## SrCaTiSnO$_6$ (Pmmm)
MACE-MPA-0 (machine-learned potential) results
remark: doubtful: the cell and its end members may not have kept one structure
energy of mixing from Sr2TiSnO6 and Ca2TiSnO6 in the P4/mmm structure: -0.852 meV/atom